Task: estimate the ωB97M-V/SMD//B3LYP-D4 result for neutral Ga–N bond hydrolysis in GaCl2(H2O)–NH2 (GaN cluster model) in water (pure-water hydrolysis, 3 explicit water molecules added) (remark: this method missed its lab check; the metal has fewer neighbors than in many solids, so may react far more easily than its film; the metal may hold too few waters; ωB97M-V's barriers on metals are below measured ones).
Answer: ΔG‡ component at 25 °C from the electronic energy in vacuum -50.3 kJ/mol, continuum solvation component of the Gibbs free energy barrier at 25 °C 59.7 kJ/mol, zero-point energy contribution to the Gibbs free energy of activation at 25 °C -0.3 kJ/mol, thermal correction to ΔH‡ at 25 °C (ZPE not included) 2.6 kJ/mol and entropic component of the activation free energy (−TΔS, 25 °C) 37.6 kJ/mol

Q: What does HSE06 on r2SCAN geometries give for an O atom (bonded to 2 In and 1 Zn; 2.92 Å from the defect) at interstitial H (charge -1; as H on metal; nearest metals In at 1.9 Å, In at 2.0 Å, Zn at 3.1 Å, Zn at 3.3 Å and Zn at 3.5 Å) in a-InGaZnO (In:Ga:Zn = 2:1:2) (remark: such values missed their lab check; a learned potential made the glass; usually not the lowest form at this charge; includes a lasting rearrangement of the glass)?
A: The ¹⁷O quadrupolar coupling constant C_Q is 4.02 MHz.

Task: estimate the transition-state theory on CCSD(T)//PBE0-D3(BJ) result for the gas-phase reaction Ti(NHEt)(NMe2)3 → Ti(NH2)(NMe2)3 + C2H4 (remark: not checked against measurements).
Answer: log10 of the first-order rate coefficient at the high-pressure limit, in s⁻¹, at 200 °C -17.2, log10 of the first-order rate coefficient at the high-pressure limit, in s⁻¹, at 300 °C -11.9 and log10 of the first-order rate coefficient at the high-pressure limit, in s⁻¹, at 400 °C -8.2

Q: What does ωB97M-V//ωB97X-D3(BJ) give for the gas-phase dissociative ionization e⁻ + In(C5Me5)Me2 → InMe2 + C5Me5⁺ + 2 e⁻ (remark: not checked against measurements)?
A: The thermodynamic threshold (T = 0 K) is 9.14 eV.

Q: What does r2SCAN+rVV10 give for an m-HfO2 (110) slab in vacuum (P21/c, 12 cation layers) (bare surfaces) (remark: the same calculation in HSE06 missed its lab check; the k-mesh can miss a band edge)?
A: The ionisation energy from the bulk band edge (mean of both faces) is 6.22 eV.

Task: estimate the B2GP-PLYP-D3(BJ)//ωB97X-D3(BJ) result for gaseous BMe2(NCO) (name: (isocyanato)dimethylborane) (remark: not checked against measurements; the ion is at best metastable).
Answer: adiabatic electron affinity -0.38 eV and vertical detachment energy (VDE) of the anion 1.13 eV

Q: What does PBEsol ΔSCF on r2SCAN+rVV10 geometries give for an O atom (bonded to 2 O, and to Rh of the surface) of intact adsorbed O3 on pristine rhodium (111) substrate (at a coverage of 1.01/nm²) (remark: at best metastable, as a reacted form is lower)?
A: The binding energy of the O 1s photoemission line (zero at the Fermi level, calibrated using one measured line) is 533.17 eV.

Task: estimate the r2SCAN+rVV10 result for AlN(0001) with 75% of the surface Al atoms terminated by NH2 and 25% by NH3, after replacement of 1.0 NH2/nm² with Br (surface area of 1.00 nm² per cell) (remark: from a provisional projection; the polar slab has an unscreened field).
Answer: mean ICOHP of the intact Al–N back bonds before modification, for surface Al bonded to 1 Br of the added atoms -5.57 eV and post-modification mean ICOHP of surviving back bonds to N at surface Al bonded to 1 added Br -5.77 eV

Q: What does harmonic transition-state theory on RPBE//rev-vdW-DF2 give for the reaction AlH(CH3)2F* → Al(CH3)2F* + H* on Al-terminated Al3Ta(110) (remark: an earlier saddle may be higher; no saddle was found on the path)?
A: The log10 of the rate constant of the forward reaction in s⁻¹ at 200 °C is 7.2, the log10 of the rate constant of the forward reaction in s⁻¹ at 300 °C is 8.0 and the log10 of the rate constant of the forward reaction in s⁻¹ at 400 °C is 8.6.

Task: estimate the r2SCAN+rVV10//rev-vdW-DF2 result for the reaction PtF6* + Si* → PtF5* + SiF* on Si-terminated PtSi(011) (axes b < a < c) (remark: this method puts whole depositions too far uphill).
Answer: ΔE_rxn (species adsorbed separately) -2.13 eV

Q: What does r2SCAN meta-GGA give for calcium- and hafnium-codoped wurtzite GaN, with 16.7% and 16.7% of cation sites occupied, respectively ((0001) thin film under 0% biaxial strain, one quasirandom Ga32Ca8Hf8N48 supercell) (remark: not checked against measurements)?
A: The unit-cell dimension a is 3.355 angstrom and the unit-cell parameter c is 5.302 angstrom.

Task: estimate the PBEsol ΔSCF on r2SCAN+rVV10 geometries result for an F atom (bonded to Ta; accepting an H bond from N; one of 5 alike) of intact adsorbed TaF5 on β-Si3N4(0001) surface with 6.0 NH2 and 6.0 NH groups per nm² (at a coverage of 0.67/nm²) (remark: its lab check passed, but had no case like this).
Answer: F 1s BE (vs. E_vac of the adsorbate-free surface, one-point calibration to experiment) 689.59 eV

Q: What does PBE0-D3(BJ)//ωB97X-D3(BJ) give for the process e⁻ + Si(SiH3)Cl2 → SiCl2 + SiH3⁻ (dissociative attachment, gas phase) (remark: not checked against measurements)?
A: The thermodynamic threshold (T = 0 K) is 0.38 eV.

Task: estimate the r2SCAN+rVV10 result for the reaction Hf-O + HCl → Hf-Cl + H-O of one molecule with one Hf-O bond in HfSiO4 (amorphous) (at one 2.16 Å bond picked as typical, with the attacked Hf bonded to 7 O, and the leaving O to 1 Si and 2 Hf at angles of 91° and 137° to the bond, in the product) (remark: a learned potential made the glass; the attacked bond doesn't fully break).
Answer: atoms-in-molecules (AIM) charge on the Hf undergoing attack 2.62 e, Bader charge q(O) of the leaving atom -1.46 e, Bader charge of the chlorine from the molecule -0.64 e and Bader effective charge of the H atom that undergoes transfer 0.61 e

Task: estimate the r2SCAN+rVV10 result for the (010) surface of β-Ga2O3, hydroxylated with 5.8 terminal and 5.8 bridging OH groups per nm², following replacement of 11.6 of these groups per nm² with chlorine atoms (surface area of 1.37 nm² per cell) (remark: a rebuilt layer, which a real surface needn't reach).
Answer: mean net atomic charge (Bader) of added Cl with 2 Ga neighbours -0.58 e and d(Cl-Ga), mean for added Cl bonded to 2 Ga 2.348 angstrom

Task: estimate the LAK + Boltzmann transport with a constant mean free path result for cubic Br3CsHg (space group Pm-3m, cubic) (r2SCAN lattice parameters and atomic positions) (remark: not checked against measurements; without dispersion, so weakly bound layers or chains may lie too far apart; its Fermi surface is small, so slight doping could change this greatly).
Answer: [ρ(B) − ρ(0)]/ρ(0) (orbital, B ⊥ J, mean of three axes, Bλ = 100 T nm) 3.8 %, [ρ(B) − ρ(0)]/ρ(0) (orbital, B ⊥ J, mean of three axes, Bλ = 1000 T nm) 91 %, longitudinal Lorentz-force magnetoresistance Δρ/ρ0 (three-axis mean, B × mean free path = 100 T nm) 0.20 % and longitudinal Lorentz-force magnetoresistance Δρ/ρ0 (three-axis mean, B × mean free path = 1000 T nm) 0.80 %

Q: What does TASK on r2SCAN geometries give for the β polymorph of Ga2O3 (C2/m) with 9.5×10²⁰ molybdenum atoms per cm³ in place of 2.5% of its gallium atoms (dopants: neutral and periodic, site neighbors: 6 O, lattice: undoped r2SCAN, SOC: off) (remark: not checked against measurements)?
A: The ΔE_VBM (doped minus undoped, host cores aligned) is -0.020 eV, the VBM spectral weight is 99 %, the Mo character of the VBM is 0.1 %, the Ev(minority spin) − Ev(majority spin) is 0.008 eV, the host-core-aligned shift of the conduction band minimum (CBM) with doping is 0.077 eV and the fraction of spectral weight preserved at the conduction band edge is 98 %.

Task: estimate the a collision-limit estimate on r2SCAN-D4//PBE0-D3(BJ) result for the gas-phase reaction In(NMe2)(OH)2 → In(OH)2 + NMe2 (remark: not checked against measurements).
Answer: log₁₀ of the upper-bound high-pressure-limit rate coefficient in s⁻¹ at 200 °C -1.9, log₁₀ of the upper-bound high-pressure-limit rate coefficient in s⁻¹ at 300 °C 1.8 and log₁₀ of the upper-bound high-pressure-limit rate coefficient in s⁻¹ at 400 °C 4.3

Q: What does rev-vdW-DF2//r2SCAN+rVV10 give for the reaction HCl(g) → HCl(surface, split or whole) on initially bare bixbyite In2O3(111), after adsorbing 10.1 HCl per nm² (1.78 nm² cell) (remark: not checked against measurements; a rebuilt layer, which a real surface needn't reach)?
A: The coverage-averaged reaction energy, 0 → this coverage is -1.20 eV and the mean energy of reaction for raising the coverage from 6.8 per nm² to this value is -0.75 eV.

Q: What does transition-state theory on r2SCAN+rVV10 give for bis(tert-butylimido)bis(dimethylamido)molybdenum adsorbed on a full inhibitor layer of aniline (bound by aniline → C6H6N* + ½ H2; 4.5 per nm²) on bare TiN(100) (1.78 nm² cell, gas at 10 Pa) (remark: not checked against measurements; its electronic state is in doubt; with estimated vibrations)?
A: The log10(equilibrium coverage) of the molecularly adsorbed species at 250 °C, as a fraction of sites and with reactions neglected is -9.8.

Task: estimate the r2SCAN on HSE06 geometries result for a Ge_Si-Zn_Si pair in diamond cubic silicon (charge 0, spin 1, about Cs symmetry, nucleus: Zn with 3 Si at 2.33 to 2.44 Å and 1 Ge at 2.50 Å, part of the defect, 2.5 Å from the atom with the most spin) (remark: the ground state is unsure).
Answer: ⁶⁷Zn quadrupolar coupling constant CQ -29.5 MHz and spin-up minus spin-down electron count in the atom's Voronoi cell 0.207 electrons

Q: What does rev-vdW-DF2 give for the reaction Mo((CH3)3CN)2(N(CH3)2)2(g) + 2 SiH4(g) → MoSi2(s) + (CH3)3CNH2(g) + CH3C(CH2)CH3(g) + 2 CH3NCH2(g) + 3 H2(g) + NH3(g) (remark: this method missed its lab check, putting depositions too far uphill)?
A: The reaction energy from total electronic energies is -0.22 eV, the free energy change of the reaction at 200 °C, 1 bar of each gas is -3.63 eV, the free energy change of the reaction at 300 °C, 1 bar of each gas is -4.31 eV and the free energy change of the reaction at 400 °C, 1 bar of each gas is -4.99 eV.

Q: What does PBE0-D3(BJ)//ωB97X-D3(BJ) give for the gas-phase dissociative ionization e⁻ + MoCp(NH2) → Mo(NH2)⁺ + Cp + 2 e⁻ (remark: not checked against measurements)?
A: The thermodynamic threshold (T = 0 K) is 10.51 eV.

Task: estimate the r2SCAN ΔSCF result for an O atom (neighbours Zn at 1.93 Å (which has 4 O), Zn at 1.95 Å (4 O), Zn at 1.99 Å (4 O), Zn at 2.03 Å (3 O); 2.96 Å from the defect) at an O vacancy (charge 0; the missing O was bonded to 1 In, 1 Ga and 1 Zn; nearest metals In at 1.1 Å, Zn at 1.8 Å, Ga at 2.9 Å, Zn at 3.1 Å and Zn at 3.3 Å) in a-InGaZnO (In:Ga:Zn = 1:1:4) (remark: not checked against measurements; a learned potential made the glass).
Answer: EB(O 1s) − ⟨EB(O 1s, defect-free film)⟩ 0.16 eV

Q: What does LAK on r2SCAN geometries give for a Zn atom (neighbours O at 1.94, 1.97, 1.98 and 2.00 Å; nearest metal Zn at 2.94 Å; 2.9 Å from the defect) at interstitial H (charge 0; as H on metal; nearest metals Zn at 2.0 Å, Zn at 2.1 Å, Ga at 2.8 Å, Zn at 2.9 Å and Ga at 3.0 Å) in a-InGaZnO (In:Ga:Zn = 2:2:1) (remark: a learned potential made the glass; this form is never the stable one in HSE06)?
A: The s-channel spin population in the atom's projector augmented-wave sphere is -0.001 electrons, the p-electron spin moment of the atom within its PAW sphere is -0.001 electrons and the local d spin magnetization in the PAW sphere is 0.000 electrons.

Q: What does LC-ωPBE-D3(BJ)/SMD//B3LYP-D4 give for F⁻-induced Al–O bond scission in the Al2O3 model cluster AlF2(H2O)-OAl(OH)2(H2O) in water (with 3 extra explicit water molecules and 1 M etchant, route where the new group first attaches to the metal) (remark: this method missed its lab check; the metal has fewer neighbors than in many solids, so may react far more easily than its film; the metal may hold too few waters; ωB97M-V's barriers on metals are below measured ones; forms with a further bridge, which can be much lower, were left out)?
A: The ΔG‡ at 25 °C (maximum rise in G from the reactants or any prior minimum) is 38.8 kJ/mol and the log₁₀(k_TST/s⁻¹) per bond (25 °C, [etchant] = 1 M) is 6.0.

Task: estimate the r2SCAN meta-GGA result for an O atom (bonded to 1 In and 2 Zn; to 2 In and 2 Zn without the defect; 2.67 Å from the defect) at interstitial H (charge -1; as H on metal; nearest metals Zn at 1.8 Å, In at 1.8 Å, In at 2.6 Å, In at 3.2 Å and Ga at 3.3 Å) in a-InGaZnO4 (remark: such values missed their lab check; a learned potential made the glass; usually not the lowest form at this charge; includes a lasting rearrangement of the glass).
Answer: ¹⁷O quadrupolar coupling constant C_Q 4.24 MHz and asymmetry parameter of the nuclear quadrupole interaction 0.44

Q: What does HSE06 on r2SCAN geometries give for an O atom (bonded to 4 Zn at 1.94 to 2.28 Å) in amorphous In-Zn-O with In:Zn = 1:3 (quenched structure 4, no defects) (remark: such values missed their lab check; a learned potential made the glass)?
A: The ¹⁷O quadrupolar coupling constant C_Q is 3.61 MHz.

Q: What does r2SCAN on r2SCAN+rVV10 geometries give for a surface Ru atom (bonded to H, O and 9 Ru; 1.1 Å below the adsorbate-free surface's top heavy atom) beside the adsorbed product of the step Pt(MeCp)Me3 → C9H15Pt* + H* (Pt(MeCp)Me3 dissociates at a C-H bond of the ring's methyl) on Ru(0001)-(2×2) with 0.25 ML of O in hcp sites (at a coverage of 0.99/nm²) (remark: the product may have lower forms)?
A: The net Bader charge of the ruthenium atom in the ground state is 0.27 e and the Bader charge of Ru with the core hole (hole charge included) is -0.05 e.

Q: What does harmonic transition-state theory on RPBE//rev-vdW-DF2 give for the reaction Ti(Cp)* → Ti(cyclo[CCHCHCHCH])* + H* on Si-terminated TiSi(210) (axes b < c < a) (remark: the barrier may be too low, as DFT didn't follow the whole path)?
A: The log10 of the rate constant of the forward reaction in s⁻¹ at 200 °C is 2.1, the log10 of the rate constant of the forward reaction in s⁻¹ at 300 °C is 3.9, the log10 of the rate constant of the forward reaction in s⁻¹ at 400 °C is 5.2 and the log10 of the site-normalized backward rate constant in s⁻¹ at unit coverages, 300 °C is 8.9.

Task: estimate the HSE06 hybrid DFT result for As_i in zinc-blende boron phosphide (space group F-43m, cubic) (remark: a lower state may be missing; not converged with the cell's size; this method missed its lab check on levels).
Answer: E_ZPL (hole capture, initial charge -1) 1.17 eV, Franck-Condon shift dFC for capture of a hole by a center of charge -1 0.20 eV, mean phonon energy of the q → q + 1 hole-capture transition with q = -1 53 meV, HR factor S, lower limit (h⁺ capture, charge state -1) 3.9, classical activation energy for non-radiative capture of a hole by the defect with charge -1 1.15 eV and photoluminescence peak energy for radiative recombination of a valence-band hole with the defect in charge state -1 0.97 eV

Task: estimate the PBEsol + Boltzmann transport with a constant relaxation time result for TaPd (space group P4/nmm) (r2SCAN structure) (remark: the same calculation in r2SCAN missed its lab check on Hall coefficients for a constant mean free path; a component's sign depends on the scattering that is assumed; so anisotropic that a polycrystal's value can lie far from the mean).
Answer: low-field ordinary Hall constant at 295 K for a field applied along the a direction (positive if hole-like) 1.45 ×10⁻¹⁰ m³/C, initial slope dρ_H/dB of the ordinary Hall resistivity at 295 K for B ∥ c (negative if electron-like) -0.083 ×10⁻¹⁰ m³/C and 295 K ordinary Hall coeff. (low field, avg. over directions, − for electrons, + for holes) 0.939 ×10⁻¹⁰ m³/C